First-principles data

* tetragonal KNa<sub>2</sub>MgP in No. 129: r²SCAN magnetic moment 0.00 μB per atom
* SiB3N3H4 in C2: r2SCAN+rVV10 computed band gap 4.96 eV
* CaTl3O in P4/mmm: r2SCAN+rVV10 difference between the highest and the lowest plasma frequency 7.35 eV
* monoclinic Li<sub>3</sub>CaTaO<sub>5</sub> in No. 8: r²SCAN density 4.84 g/cm³, cohesive energy 5.68 eV/atom
* Y2O3 in R-3c: r2SCAN, of the electrons alone, at long wavelengths refractive index 1.965, birefringence 0.052; vs measured: Y2O3 (Ia-3): refractive index 1.87 (at 5000 nm)
* tetragonal WGeSi in No. 129: r²SCAN density 10.50 g/cm³, energy above competing phases 14 meV/atom, cohesive energy 5.65 eV/atom, states at Fermi level 0.11 per eV per atom
* monoclinic Cs<sub>2</sub>Se<sub>2</sub>O<sub>5</sub> in No. 15, gap: G0W0: the Bethe-Salpeter equation (on r2SCAN's bands, from G0W0's gap) computed photon energy of the first bright exciton (counted from G0W0's gap) 4.48 eV
* Na2BeI4 in P21: HSE06 computed band gap 4.57 eV
* tetragonal K<sub>3</sub>BeF<sub>5</sub> in No. 140: r2SCAN, of the electrons alone, at long wavelengths birefringence 0.001, refractive index 1.403
* Pb2PoTe in P4/mmm: r2SCAN, of the electrons alone, at long wavelengths birefringence 0.021, refractive index 5.382
* monoclinic RbB<sub>2</sub>F<sub>7</sub> in No. 5: r2SCAN+rVV10 lowest optical vibration at Γ 54 cm⁻¹, highest vibration at Γ, with the longitudinal shift 1296 cm⁻¹
* tetragonal Li<sub>2</sub>MoO<sub>4</sub> in No. 121: r²SCAN (remark: without LO-TO splitting) highest zone-center phonon 909 cm⁻¹
* tetragonal CaCu<sub>4</sub>Al<sub>8</sub> in No. 139: r2SCAN+rVV10 spin polarisation of the current, negative for the minority spin 0.0 %, root-mean-square Fermi velocity 7.47 10⁵ m/s, lowest plasma frequency of any direction 4.45 eV, resistivity times mean free path 19.4 10⁻¹⁶ Ω m², resistivity times mean free path, along the best axis 19.1 10⁻¹⁶ Ω m², resistivity times mean free path, along the worst axis 20.0 10⁻¹⁶ Ω m²
* tetragonal CaNiZnSi<sub>2</sub> in No. 119: phonons alone in r2SCAN, at 300 K mean free path of electrons at 300 K in r2SCAN 12.5 nm
* hexagonal ZnAl in No. 194: r²SCAN volume 15.2 Å³ per atom
* orthorhombic Sc<sub>3</sub>O<sub>3</sub>(OH)<sub>2</sub>F in No. 31: r²SCAN volume 10.3 Å³ per atom
* orthorhombic CsTaB<sub>2</sub>O<sub>6</sub> in No. 31: the Bethe-Salpeter equation (on r2SCAN's bands) binding energy of the lowest singlet exciton by the Bethe-Salpeter equation 0.951 eV, height of the first bright exciton above the lowest singlet 200 meV, separation of the lowest singlet from the first that isn't dark 23 meV, total oscillator strength of the first bright exciton 0.32 per nm³, best-polarised oscillator strength of the first bright exciton 1.0 per nm³, height of the lowest singlet exciton above the lowest triplet 236.0 meV
* trigonal Rb<sub>2</sub>Tl<sub>3</sub>InCr<sub>6</sub>O<sub>24</sub> in No. 147: r2SCAN+rVV10 magnetic moment 0.00 μB per atom
* cubic LiHg<sub>4</sub> in No. 229: r²SCAN formation energy -0.11 eV per atom
* LuP3O9 in C2221: r²SCAN formation energy -2.69 eV per atom
* orthorhombic SiP<sub>2</sub> in No. 55: r²SCAN density 2.26 g/cm³, cohesive energy 3.97 eV/atom
* chalcopyrite CuGaSe<sub>2</sub>: HSE06 computed least direct gap 1.36 eV, density 5.46 g/cm³, energy above competing phases -92 meV/atom; vs measured: band gap 1.67 eV (chalcopyrite, direct), density 5.56 g/cm³ (chalcopyrite)
* K5BiWO4 in P21: r²SCAN electronic permittivity 4.77, lowest optical vibration 21 cm⁻¹, highest vibration at Γ, with the longitudinal shift 951 cm⁻¹, frequency of K in step with its own copies 112 cm⁻¹
* trigonal Cs<sub>3</sub>Bi<sub>2</sub>Br<sub>9</sub> in No. 164: r2SCAN+rVV10 density-of-states mass of the electrons 0.43 mₑ, electron mass in the lightest direction 0.34 mₑ, electron mass in the heaviest direction 0.73 mₑ, electrons' distance to the next band at their edge 0.79 eV, density-of-states mass of the holes 3.30 mₑ, hole mass in the lightest direction 0.64 mₑ
* LiCu3S8 in R-3: r²SCAN magnetic moment 0.00 μB per atom
* rhombohedral CdIn<sub>2</sub>Se<sub>4</sub> in No. 166: a calculation of effective masses (r2SCAN on HSE06+D3's structure, without spin-orbit coupling) hole mass in the lightest direction 0.63 mₑ, hole mass in the heaviest direction 25.88 mₑ, holes' distance to the next band at their edge 1.04 eV, electrons' least distance to the next band, among the states near their edge 1.32 eV, holes' least distance to the next band, among the states near their edge 0.00 eV
* Rb2NaSbF6 in Fm-3m: r²SCAN magnetic moment 0.00 μB per atom
* Li2SrTiO4 in I-42m: r²SCAN electronic permittivity by r2SCAN 3.43
* tetragonal Sr<sub>2</sub>NbO<sub>4</sub> in No. 139: r2SCAN+rVV10 least plasma energy over polarisations 0.28 eV, share of sunlight that a flat surface absorbs 66 %, plasmonic quality −ε1/ε2 at 633 nm 0.00, reflectance at 633 nm 5 %
* tetragonal Sr<sub>2</sub>TiNbO<sub>6</sub> in No. 87: r2SCAN, Reuss's bound at 300 K Reuss bulk modulus at 300 K by r2SCAN 172 GPa
* Tl2ZnGeTe4 in I-42m: r2SCAN+rVV10 volume 30.4 Å³ per atom
* post-perovskite CaSnO<sub>3</sub>: r²SCAN (remark: without LO-TO splitting) highest zone-center phonon 694 cm⁻¹